Computed values

According to r²SCAN+rVV10, a cluster of 4 Ru atoms on the bare TaC(100) surface (most stable flat-lying geometry) (remark: its magnetic state differs between methods) has a d$_{min}$(Ru-Ru) in the cluster of 2.50 angstrom, a shortest adsorbate–C(surface) distance of 1.95 angstrom, an overall charge state of the cluster from Bader charge analysis of -0.57 e, a Hirshfeld-partitioned net spin moment on the supported cluster of 4.4 μB and a metal–support adhesion energy of the whole cluster, with the free cluster held in its adsorbed shape (positive if bound) of 12.40 eV. At the r²SCAN+rVV10 level, a 3-atom Ru cluster on Ta(110) (lowest flat-lying form) shows a d$_{min}$(Ru-Ru) in the cluster of 2.90 angstrom, a shortest adsorbate–Ta(surface) distance of 2.41 angstrom, an overall charge state of the cluster from Bader charge analysis of -2.56 e, a Hirshfeld-partitioned net spin moment on the supported cluster of 0.0 μB and a metal–support adhesion energy of the whole cluster, with the free cluster held in its adsorbed shape (positive if bound) of 17.58 eV. According to r²SCAN+rVV10, a cluster of 3 Ru atoms on a MoS$_2$ monolayer (most stable flat-lying geometry) has a d$_{min}$(Ru-Ru) in the cluster of 2.77 angstrom, a shortest adsorbate–S(surface) distance of 2.14 angstrom, an overall charge state of the cluster from Bader charge analysis of 0.78 e, a Hirshfeld-partitioned net spin moment on the supported cluster of 0.0 μB and a metal–support adhesion energy of the whole cluster, with the free cluster held in its adsorbed shape (positive if bound) of 6.16 eV. At the r²SCAN+rVV10 level, a cluster of 4 ruthenium atoms on adsorbate-free CoSi$_2$(111) whose surface is a Si-Co-Si trilayer (most stable flat-lying geometry) (remark: the flat form isn't level) shows a d$_{min}$(Ru-Ru) in the cluster of 2.48 angstrom, a shortest adsorbate–Si(surface) distance of 2.34 angstrom, an overall charge state of the cluster from Bader charge analysis of -2.08 e, a Hirshfeld-partitioned net spin moment on the supported cluster of 1.5 μB and a metal–support adhesion energy of the whole cluster, with the free cluster held in its adsorbed shape (positive if bound) of 19.11 eV. At the r²SCAN+rVV10 level, a 4-atom Ru cluster on bare IrO2(110) (lowest flat-lying form) (remark: the thin slab distorts) shows a d$_{min}$(Ru-Ru) in the cluster of 2.20 angstrom, a shortest adsorbate–O(surface) distance of 2.04 angstrom, an overall charge state of the cluster from Bader charge analysis of 1.89 e, a Hirshfeld-partitioned net spin moment on the supported cluster of 4.3 μB and a metal–support adhesion energy of the whole cluster, with the free cluster held in its adsorbed shape (positive if bound) of 11.54 eV. At the r²SCAN+rVV10 level, Ru_3/SiO$_2$(101) (α-cristobalite, 4.9 Si-CH$_3$ nm⁻²) (most stable flat-lying geometry) (remark: the flat form isn't level) shows a d$_{min}$(Ru-Ru) in the cluster of 2.18 angstrom, a shortest adsorbate–O(surface) distance of 2.33 angstrom, an overall charge state of the cluster from Bader charge analysis of 0.11 e, a Hirshfeld-partitioned net spin moment on the supported cluster of 1.9 μB and a metal–support adhesion energy of the whole cluster, with the free cluster held in its adsorbed shape (positive if bound) of 0.97 eV. At the GGA-PBEsol level, Ru_6/θ-TaN(0001):NH (1 ML, on the next N sites) (minimum-energy piled-up or vertical arrangement) (remark: an idealized termination) shows a d$_{min}$(Ru-Ru) in the cluster of 2.22 angstrom, a shortest adsorbate–N(surface) distance of 2.14 angstrom, an overall charge state of the cluster from Bader charge analysis of 0.65 e, a Hirshfeld-partitioned net spin moment on the supported cluster of 0.6 μB and a metal–support adhesion energy of the whole cluster, with the free cluster held in its adsorbed shape (positive if bound) of 3.79 eV. According to GGA-PBEsol, a cluster of 5 Ru atoms on adsorbate-free tetragonal W$_2$N(001) isostructural with β-Mo$_2$N (minimum-energy piled-up or vertical arrangement) (remark: the surface is metastable, as it has a lower form) has a d$_{min}$(Ru-Ru) in the cluster of 2.40 angstrom, a shortest adsorbate–N(surface) distance of 2.02 angstrom, an overall charge state of the cluster from Bader charge analysis of -0.98 e, a Hirshfeld-partitioned net spin moment on the supported cluster of 0.0 μB and a metal–support adhesion energy of the whole cluster, with the free cluster held in its adsorbed shape (positive if bound) of 16.28 eV. At the r²SCAN+rVV10 level, Ru_3 cluster on Ge(100)-(2×1) with H on both dimer atoms, one apiece (most stable structure found, including reactions with the surface) (remark: it reacts with the surface, and a lower structure may well be missing) shows a d$_{min}$(Ru-Ru) in the cluster of 2.74 angstrom, a shortest adsorbate–H(surface) distance of 1.57 angstrom, an overall charge state of the cluster from Bader charge analysis of -0.13 e, a Hirshfeld-partitioned net spin moment on the supported cluster of 0.0 μB and a metal–support adhesion energy of the whole cluster, with the free cluster held in its adsorbed shape (positive if bound) of 10.12 eV. At the r²SCAN+rVV10 level, a cluster of 3 Ru atoms on a WS$_2$ monolayer (minimum-energy piled-up or vertical arrangement) shows a d$_{min}$(Ru-Ru) in the cluster of 2.41 angstrom, a shortest adsorbate–S(surface) distance of 2.15 angstrom, an overall charge state of the cluster from Bader charge analysis of 0.58 e, a Hirshfeld-partitioned net spin moment on the supported cluster of 3.5 μB and a metal–support adhesion energy of the whole cluster, with the free cluster held in its adsorbed shape (positive if bound) of 3.71 eV. At the GGA-PBEsol level, a 4-atom ruthenium cluster supported on bare β-Mo$_2$N(001) (most stable flat-lying geometry) shows a d$_{min}$(Ru-Ru) in the cluster of 2.54 angstrom, a shortest adsorbate–N(surface) distance of 1.87 angstrom, an overall charge state of the cluster from Bader charge analysis of -1.53 e, a Hirshfeld-partitioned net spin moment on the supported cluster of 0.0 μB and a metal–support adhesion energy of the whole cluster, with the free cluster held in its adsorbed shape (positive if bound) of 17.67 eV. According to r²SCAN+rVV10, a 2-atom Ru cluster on TiN(111), with a full layer of O in the places of the next N, and H on one O in three (most stable flat-lying geometry) (remark: an idealized termination) has a d$_{min}$(Ru-Ru) in the cluster of 2.17 angstrom, a shortest adsorbate–O(surface) distance of 2.04 angstrom, an overall charge state of the cluster from Bader charge analysis of 0.49 e, a Hirshfeld-partitioned net spin moment on the supported cluster of 4.9 μB and a metal–support adhesion energy of the whole cluster, with the free cluster held in its adsorbed shape (positive if bound) of 2.16 eV. According to r²SCAN+rVV10, Ru_5/β-Si$_3$N$_4$(10-10) with surface NH$_2$ and NH densities of 4.5 and 4.5 nm⁻², respectively (most stable flat-lying geometry) (remark: may include a change of the surface itself; a lower flat form between the capping groups may have been missed; the flat form isn't level) has a d$_{min}$(Ru-Ru) in the cluster of 2.23 angstrom, a shortest adsorbate–N(surface) distance of 2.25 angstrom, an overall charge state of the cluster from Bader charge analysis of -0.10 e, a Hirshfeld-partitioned net spin moment on the supported cluster of 2.0 μB and a metal–support adhesion energy of the whole cluster, with the free cluster held in its adsorbed shape (positive if bound) of 3.60 eV. According to r²SCAN+rVV10, 5-atom Ru cluster on the Cu(100) surface (most stable flat-lying geometry) has a d$_{min}$(Ru-Ru) in the cluster of 2.36 angstrom, a shortest adsorbate–Cu(surface) distance of 2.52 angstrom, an overall charge state of the cluster from Bader charge analysis of -0.24 e, a Hirshfeld-partitioned net spin moment on the supported cluster of 2.8 μB and a metal–support adhesion energy of the whole cluster, with the free cluster held in its adsorbed shape (positive if bound) of 12.69 eV. At the r²SCAN+rVV10 level, the clean W-terminated WC(0001) surface with an adsorbed Ru_4 cluster (most stable flat-lying geometry) shows a d$_{min}$(Ru-Ru) in the cluster of 2.59 angstrom, a shortest adsorbate–W(surface) distance of 2.49 angstrom, an overall charge state of the cluster from Bader charge analysis of -1.81 e, a Hirshfeld-partitioned net spin moment on the supported cluster of 0.6 μB and a metal–support adhesion energy of the whole cluster, with the free cluster held in its adsorbed shape (positive if bound) of 16.54 eV. At the r²SCAN+rVV10 level, a 4-atom Ru cluster on hydroxylated α-Al$_2$O$_3$(0001), with 15.3 bridging OH per nm² (most stable flat-lying geometry) (remark: its magnetic state differs between methods; the flat form isn't level) shows a d$_{min}$(Ru-Ru) in the cluster of 2.31 angstrom, a shortest adsorbate–H(surface) distance of 2.31 angstrom, an overall charge state of the cluster from Bader charge analysis of 0.11 e, a Hirshfeld-partitioned net spin moment on the supported cluster of 7.9 μB and a metal–support adhesion energy of the whole cluster, with the free cluster held in its adsorbed shape (positive if bound) of 2.05 eV.